First-principles data

- Rh(211) slab with a CH3O adsorbate layer, 1.07 nm² surface supercell: r2SCAN+rVV10//rev-vdW-DF2 (remark: the surface itself rearranges; at best metastable in rev-vdW-DF2; the slab's lower magnetic state isn't used) adlayer energy of formation normalized per adsorbate, 13.1 adsorbates per nm², reference gases CH4, H2O and H2 1.61 eV